DFT results

Crystal & System & Theory & Remark & Potential energy (relative to the slab at rest and the projectile far away) [eV] \\
\hline
Mo(110), with half a layer of O in threefold hollows (2×1) & one impact of a neutral 25 eV Ar atom, incident along the normal, on a line that passes 0.72 Å from O 1.1 Å above the top and 0.97 Å from Mo 0.1 Å below the top, slab at 0 K, at the moment of the greatest force on the projectile & r²SCAN & not checked against measurements; one trajectory, not a mean & 14.12 \\